Simulation summary

Q: What does vdW-DF3-opt1 give for orthorhombic NiCu2Ru6 [Immm] (remark: doubtful: it includes the strain energy of another functional's geometry)?
A: The energy relative to the composition-weighted average of NiCu8 and NiRu8 in their I4/mmm forms is 50.50 meV/atom.